Task: estimate the r2SCAN molecular dynamics result for the N primary knock-on atom (PKA) in gallium nitride (P6<sub>3</sub>mc, hexagonal) (B4 (wurtzite) structure, knock-on atom with 4 bonds to Ga, 192-atom box at 0 K, knock-on direction [0.19 0.81 -1 0.17], 14° from aiming at a first neighbour, Ga atom at forward distance 1.9 Å and lateral offset 0.5 Å, one simulation with 20.6 eV initial kinetic energy).
Answer: distance of the primary knock-on atom (PKA) from its initial position at 291.63 fs 1.93 angstrom and distance of the primary knock-on atom (PKA) from its initial position at 438.37 fs 1.74 angstrom

Task: estimate the r2SCAN molecular dynamics result for the As primary knock-on atom (PKA) in ordered In<sub>0.5</sub>Ga<sub>0.5</sub>As (CuAu-ordered ZB, first shell 2 Ga and 2 In, 144 atoms per supercell, 0 K, recoil direction [-1 0.89 0.53], 12° off the closest bond, b = 0.5 Å from the Ga atom 2.4 Å downstream, single run, E<sub>R</sub> = 10.9 eV).
Answer: distance of the primary knock-on atom (PKA) from its initial position at 679.79 fs 0.25 angstrom